First-principles data

TiF4 adsorbed on the (131) surface of C54-phase TiSi2 with mixed Si/Ti termination (lattice parameters a < b < c) by r2SCAN+rVV10//rev-vdW-DF2 (remark: the same calculation in rev-vdW-DF2 missed its lab check on binding energies; some starts fell apart, so it may be short-lived) => harmonic free energy of adsorption at 10 Pa (200 °C) -1.65 eV, harmonic free energy of adsorption at 10 Pa (300 °C) -1.40 eV, harmonic free energy of adsorption at 10 Pa (400 °C) -1.15 eV
F(ads) on Ir(111) by r2SCAN+rVV10//rev-vdW-DF2 (remark: the same calculation in rev-vdW-DF2 missed its lab check on binding energies) => harmonic free energy of adsorption at 10 Pa (200 °C) -2.52 eV, harmonic free energy of adsorption at 10 Pa (300 °C) -2.32 eV, harmonic free energy of adsorption at 10 Pa (400 °C) -2.12 eV